Calculated properties

With PBE, we obtain for 1T-NiTe2 in P-3m1 a D(E) averaged from about 0.4 eV below to about 0.4 eV above EF of 0.519 states/eV per atom.
With PBE+D3(BJ), we obtain for the (010) surface of InGa2AlP4 in Cm (9.9 Å film) an E_vac − E_CBM of 4.3 eV.
Calculations on the (100) facet of MoRuAl4 in Cmmm (9.1 Å film) with r2SCAN+rVV10 (remark: doubtful: it includes the strain energy of another functional's geometry) yield an E_surf of 1.9 J m-2.
Calculations on a neutral barium vacancy in Ba2ZrTaO6 in Fm-3m (40-atom cell) with PBEsol yield a mean outward relaxation of the nearest neighbours around the defect of 0.074 Å and a greatest distance moved by any host atom of 0.075 Å.